First-principles data

ZnO, substitutional Cu impurity at the Zn site next to a substitutional Ga impurity at the Zn site (Cu_Zn–Ga_Zn) by HSE (remark: shallow levels aren't counted) → most positive stable charge state 1 e, lowest stable net charge 0 e
KAgF₄(1 0 0) surface (#140), 2 F termination above KAg by r²SCAN → surface formation energy 0.23 J/m²
Heusler Ni₂MnGe(1 0 0) surface, a half-occupied layer of Ni termination above MnGe by r²SCAN → Ni surface-atom displacement along the outward normal, referenced to the slab center -0.31 Å
Lu₃SnC(1 1 1) surface (#221), a half-occupied layer of C termination above Lu₃Sn by r²SCAN → surface formation energy 1.71 J/m²
SrPd₂Bi₂(0 0 1) surface (#129), a half-occupied layer of Sr termination above Bi by r²SCAN+rVV10 → E_vac − E_F 2.62 eV
LaZnSbO (#129), O monovacancy (V_O) by r²SCAN with HSE06 band edges (remark: further charges may be stable) → number of unpaired electrons (q = +1) 1
ZnWN₂ (#194), substitutional Li impurity at the Zn site (Li_Zn) by HSE → transition level ε(−1/0) measured from the VBM 0.01 eV, transition level ε(−1/0) measured down from the CBM 0.95 eV
ordered Hg₀.₅Cd₀.₅Te (#31), Cd monovacancy (V_Cd) by r²SCAN+rVV10 with HSE06 band edges → transition level ε(−2/0) measured from the VBM 0.29 eV, transition level ε(−2/0) measured down from the CBM 0.42 eV
SrY2O4 (Pnma), Cl on O's site, site 4c at 0.07 0.25 0.58, in the growth that favours it most by r²SCAN with HSE06 band edges (remark: further charges may be stable) → midgap formation energy 0.63 eV
CaV2O6·4H2O (P-1), (011) surface, ending in H over H (out of OH), OH2 (out of O2H2), O (out of O2H2), H, O (out of OH), OH and Ca by r²SCAN → H surface-atom displacement along the outward normal, referenced to the slab center -0.33 Å
LaIrO3 (Pnma), (010) surface, ending in half a plane of Ir over O by r²SCAN → unoccupied surface-state depth (E_c − E_ss) 1.01 eV, isotropic part of the surface stress tensor (positive for tension) 0.6 N/m
wurtzite AlN (P63mc), interstitial Mn by DD-RSH-CAM → transition level ε(−1/0) measured from the VBM 6.19 eV, transition level ε(−1/0) measured down from the CBM 0.28 eV
La₅O₂NS₄ (#12), substitutional C impurity at the N site (C_N) by DD-RSH-CAM (remark: further charges may be stable) → transition level ε(+2/+3) measured from the VBM 1.61 eV, transition level ε(+2/+3) measured down from the CBM 1.06 eV, transition level ε(+1/+2) measured from the VBM 1.87 eV, transition level ε(+1/+2) measured down from the CBM 0.79 eV, transition level ε(−1/+1) measured from the VBM 2.12 eV, transition level ε(−1/+1) measured down from the CBM 0.55 eV
chalcopyrite ZnGeP₂ (#122), Ge interstitial (Geᵢ), in the growth that favours it most by r²SCAN with HSE06 band edges → midgap formation energy 4.23 eV
CaAgBi (#186), interstitial H (Hᵢ), in the growth that favours it most by r²SCAN+rVV10 with HSE06 band edges → midgap formation energy 1.33 eV
cinnabar (HgS), substitutional Dy impurity at the Hg site (Dy_Hg), in the growth that favours it most by r²SCAN+rVV10 with HSE06 band edges → midgap formation energy 1.07 eV
KBaFeO₃(0 2 1) surface (#64), BaFeO₂ termination above K and, on the other side, Ba termination above O by r²SCAN+U → surface energy γ̄ (mean of top and bottom surfaces) 0.65 J/m², occupied surface-state level above the bulk VBM 0.25 eV, unoccupied surface-state depth (E_c − E_ss) 1.70 eV, average isotropic surface stress (positive = tensile) 0.5 N/m
CaNiGe₂ (#63), neutral Ge monovacancy (V_Ge), site 4c at 0 0.75 0.25, Ge-rich by r²SCAN → ΔE_f 1.55 eV
AgCuAl₂S₄ (#121), Al monovacancy (V_Al) by r²SCAN with HSE06 band edges → transition level ε(−3/−2) measured from the VBM 1.88 eV, transition level ε(−3/−2) measured down from the CBM 0.69 eV
V₅Ge₃(1 1 0) surface (#140), a half-occupied layer of Ge termination above 2 V by r²SCAN → E_vac − E_F 4.75 eV
Pd₆Te(10-11) surface (#166), a half-occupied layer of Te termination above Pd by r²SCAN → E_vac − E_F 4.75 eV
(NH4)2PaF7 (P21/c), (100) surface, ending in H over half a plane of H2F2 and N, from the bulk band edges by HSE → EA 3.13 eV
BaIn4 (I4/mmm), dilute Sn solute by r²SCAN (remark: it replaces In; with a chemical potential of -0.3 eV for the replaced atom) → heat of solution with respect to the pure elemental solute -0.11 eV
Ag₂CdSiTeSe₃ (#8), substitutional F impurity at the Te site (F_Te), in the growth that favours it most by r²SCAN+rVV10 with HSE06 band edges → midgap formation energy 1.17 eV
ZnIn₂SnP₄ (#121), substitutional C impurity at the P site (C_P), in the growth that favours it most by r²SCAN with HSE06 band edges → formation energy E_f of the defect with charge 0 for a Fermi level at the top of the valence band 3.24 eV, formation energy E_f of the defect with charge -1 for a Fermi level at the top of the valence band 3.27 eV
zinc-blende SiC, substitutional N impurity at the C site next to a C monovacancy (N_C–V_C) by r²SCAN → pairing energy (N_C (q = +1) + V_C (q = +2) -> (N_C–V_C) (q = +3), isolated defects minus complex) -0.88 eV, pairing energy (N_C (q = +1) + V_C (q = +1) -> (N_C–V_C) (q = +2), isolated defects minus complex) -0.35 eV, pairing energy (N_C (q = +1) + V_C (q = 0) -> (N_C–V_C) (q = +1), isolated defects minus complex) 0.14 eV
La3ZnO (Imma), (110) surface, ending in half a plane of O over La by r²SCAN+rVV10 → O surface-atom displacement along the outward normal, referenced to the slab center -0.56 Å
chalcopyrite BeSnP₂, interstitial H (Hᵢ) by DD-RSH-CAM → transition level ε(−1/+1) measured from the VBM 1.20 eV, transition level ε(−1/+1) measured down from the CBM 0.50 eV
ordered In₀.₅Ga₀.₅N (#26), substitutional Si impurity at the Ga site (Si_Ga), in equilibrium with the phases into which the crystal would decompose by r²SCAN with HSE06 band edges → midgap formation energy -0.82 eV
Co₃InSnS₂ (#166), Co monovacancy (V_Co) by r²SCAN with HSE06 band edges (remark: further charges may be stable) → ZPL energy for hole capture by the -1 charge state 0.40 eV, lattice reorganization energy λ (h⁺ capture, initial q = -1) 0.12 eV, mean phonon energy ħω for hole capture at q = -1 24 meV, lower bound on the HR factor for hole capture at charge -1 4.8, classical activation energy for non-radiative capture of a hole by the defect with charge -1 0.17 eV, free-to-bound emission peak (radiative hole capture, initial q = -1) 0.28 eV
Heusler Ru₂MnGe(1 1 1) surface, a half-occupied layer of Ge termination above Ru by r²SCAN → surface formation energy 2.73 J/m²
Hf3VTe8 (R-3m) by r²SCAN+rVV10 → exfoliation energy per unit area 18.2 meV/Å², E_exfol/atom 79 meV per atom, exfoliation energy from a more stable stacking 21.0 meV/Å², single-layer electronic density of states at the Fermi energy 0.45 per eV per atom, work function W of the 2D sheet 5.26 eV